r²SCAN run on Ti4CN3 (space group P2/c), (010) facet, 12.0 Å thin film finished: surface energy σ = 2.97 J m⁻²
r²SCAN run on TiNb2Ge6 (space group C222), (001) surface, 20.3 Å film finished: surface energy σ = 1.95 J m⁻²
r²SCAN+rVV10 run on URuB4 (space group Cmmm), (010) facet, 9.3 Å thin film finished: surface energy σ = 3.24 J m⁻²
DFT-LDA run on TiSi2C3 (space group P3m1), (11-20) facet, 4.7 Å thin film (remark: doubtful: it includes the strain energy of another functional's geometry) finished: surface energy σ = 2.76 J m⁻²
SCAN+rVV10 run on Pt8Ge (space group I4/mmm), (100) facet, 16.5 Å thin film (remark: doubtful: it includes the strain energy of another functional's geometry) finished: surface energy σ = 1.79 J m⁻²
MEAM (force field) run on Fe2Al (space group I4/mmm), (101) facet, 13.6 Å thin film finished: surface energy σ = 2.15 J m⁻²
rMS-RPBEl run on Hf2NbVN4 (space group Cm), (010) surface, 7.8 Å film (remark: doubtful: it includes the strain energy of another functional's geometry) finished: surface energy σ = 2.49 J m⁻²
r²SCAN+D3(BJ)-ATM run on CdHgTe2 (space group I-42d), (110) facet, 13.8 Å thin film finished: surface energy σ = 0.29 J m⁻²
r²SCAN+SOC run on WMoGe2Si2 (space group Amm2), (010) surface, 9.2 Å film (remark: doubtful: it includes the strain energy of another functional's geometry) finished: surface energy σ = 2.02 J m⁻²
r²SCAN+SOC run on CaSc2Pd2 (space group P4/mbm), (100) facet, 3.9 Å thin film (remark: doubtful: it includes the strain energy of another functional's geometry) finished: surface energy σ = 1.23 J m⁻²
SevenNet-l3i5 (machine-learned potential) run on Ni6GeTe2 (space group I4mm), (100) facet, 3.7 Å thin film finished: surface energy σ = 1.01 J m⁻²
r²SCAN run on Ga4AlAsSb4 (space group Cm), (010) surface, 8.5 Å film finished: surface energy σ = 0.57 J m⁻²
MACE-MPA-0 (machine-learned potential) run on Cu7GaSi2 (space group I4/mmm), (100) facet, 5.9 Å thin film (remark: doubtful: the cells may differ in a second way, such as a distortion that only some of them made, so their differences needn't come from the stated change) finished: surface energy σ = 1.08 J m⁻²
HSE run on Zr2CoGa3 (space group P63/mmc), (10-10) facet, 13.5 Å thin film (remark: doubtful: it includes the strain energy of another functional's geometry) finished: surface energy σ = 1.62 J m⁻²
r²SCAN+SOC run on beta-Mn-type Mo3Al2C, (001) facet, 3.4 Å thin film (remark: doubtful: it includes the strain energy of another functional's geometry) finished: surface energy σ = 2.59 J m⁻²
r²SCAN run on V2MoPd (space group P4/mmm), (110) facet, 10.8 Å thin film finished: surface energy σ = 2.28 J m⁻²
HSE run on CaPdGa2Ge (space group I4mm), (100) surface, 6.2 Å film (remark: doubtful: it includes the strain energy of another functional's geometry) finished: surface energy σ = 0.96 J m⁻²
r²SCAN run on Rb3AuSn4 (space group Pmmn), (100) surface, 17.7 Å film finished: surface energy σ = 0.27 J m⁻²
HSE run on YTaGe (space group P4/nmm), (100) facet, 10.0 Å thin film (remark: doubtful: it includes the strain energy of another functional's geometry) finished: surface energy σ = 1.91 J m⁻²
MS0 run on HgZn4S3Se2 (space group Imm2), (100) facet, 7.9 Å thin film (remark: doubtful: it includes the strain energy of another functional's geometry) finished: surface energy σ = 0.36 J m⁻²
r²SCAN+SOC run on BaLa3 (space group P4/mmm), (110) surface, 7.9 Å film finished: surface energy σ = 0.54 J m⁻²
r²SCAN+D3(BJ)-ATM run on MgCu2 (space group P63/mmc), (10-10) facet, 12.8 Å thin film finished: surface energy σ = 1.53 J m⁻²
r²SCAN run on rock-salt GaTe (space group Fm-3m), (110) surface, 10.2 Å film finished: surface energy σ = 0.41 J m⁻²
TM run on CrAl3 (space group P63/mmc), (0001) facet, 4.5 Å thin film (remark: doubtful) finished: surface energy σ = 1.45 J m⁻²